Calculated properties

| compound | symmetry | theory | energy separation between the two highest valence bands [eV] |
|---|---|---|---|
| Fr2GeS3 | C2/m | r2SCAN+rVV10 | 0.00 |